Simulation summary

## WNi7 (P-6m2), neutral V_Ni (site 1 of 3), 24-atom supercell, W-rich conditions
r2SCAN results
formation energy: 1.35 eV

## PdSnS4 (C2/m), neutral S_i, 36-atom cell, chemical potentials of the pure elements
SevenNet-l3i5+D3(BJ) (machine-learned potential) results
formation energy: 0.51 eV

## Ba2TiNbO6 (Fm-3m), neutral Ba_i, 30-atom cell, chemical potentials of the pure elements
r2SCAN+rVV10+SOC results
formation energy: 10.88 eV

## Hf5Ru6Sn (Immm), neutral B_i, 24-atom cell, chemical potentials of the pure elements
r2SCAN+rVV10 results
formation energy: 1.91 eV

## LuAlSi (Cmcm), neutral Lu_Al, 36-atom cell, chemical potentials of the pure elements
PET-OMAD-S (machine-learned potential) results
formation energy: 0.30 eV

## ordered Sr0.25Ca0.75Zn2 (P3m1), neutral V_Zn (site 1 of 4), 36-atom cell, chemical potentials of the pure elements
r2SCAN+SOC results
formation energy: 1.64 eV

## Ti3VGe4Si4 (C2), neutral Vac_Ge (next to 3 Ge, 2 Si, 2 Ti and 3 V), 36-atom cell, chemical potentials of the pure elements
LDA results
remark: doubtful: it includes the strain energy of another functional's geometry
formation energy: 2.03 eV

## Al4Hf2ZrC6 (R-3m), neutral V_Zr, 52-atom cell, chemical potentials of the pure elements
SG4 results
remark: doubtful: it includes the strain energy of another functional's geometry
formation energy: 10.09 eV

## Hf2Pt9Bi (P4/mmm), neutral V_Pt (site 1 of 4), 24-atom cell, chemical potentials of the pure elements
r2SCAN results
formation energy: 0.35 eV

## Zr2MoCu (Fm-3m), neutral V_Mo, 32-atom cell, chemical potentials of the pure elements
vdW-DF3-opt2 results
remark: doubtful: it includes the strain energy of another functional's geometry
formation energy: 0.82 eV

## Mg12AuIn3 (P4/mmm), neutral Au-on-Mg antisite (site 2 of 5), 32-atom cell, from the pure elements
MACE-MPA-0 (machine-learned potential) results
formation energy: -0.74 eV

## UPdIn (P31m), neutral In vacancy, 27-atom cell, from the pure elements
PBEsol results
formation energy: 2.06 eV

## ordered Ga1.5Al0.5NSb (P1), neutral V_Sb (next to 2 Al, 2 Ga and 4 Sb), 32-atom cell, chemical potentials of the pure elements
r2SCAN results
formation energy: 0.76 eV

## La6GeP2Te3 (P-1), neutral Te vacancy (site 1 of 2), 36-atom cell, from the pure elements
SG4 results
remark: doubtful: it includes the strain energy of another functional's geometry
formation energy: 3.98 eV

## Ag4Zn2Al (Cmmm), neutral Ag_i, 28-atom cell, chemical potentials of the pure elements
PET-OMat-S (machine-learned potential) results
remark: doubtful: the cells may differ in a second way, such as a distortion that only some of them made, so their differences needn't come from the stated change
formation energy: -0.35 eV

## Sc4Pt2PdCu (R-3m), neutral Pd vacancy, 32-atom cell, from the pure elements
HSE06 results
remark: doubtful: it includes the strain energy of another functional's geometry
formation energy: 2.09 eV